At the MACE-MPA-0 (machine-learned potential) level, rhombohedral Mg-Au-Cu-Ga compound Mg4AuCu2Ga (R-3m) shows a formation energy of -0.24 eV per atom.
According to MACE-MPA-0 (machine-learned potential), hexagonal Ta-Rh compound TaRh3 (P6_3/mmc) has a formation energy of -0.57 eV per atom.
According to PET-OMAD-S+D3(BJ) (machine-learned potential), rhombohedral ordered Bi2S0.5Se1.5Te (R3m) has a formation energy of -0.33 eV per atom.
According to PET-MAD-S 1.6 (machine-learned potential), rhombohedral lead mercury sulfide (Pb4HgS5) (R-3m) has a formation energy of -0.58 eV per atom.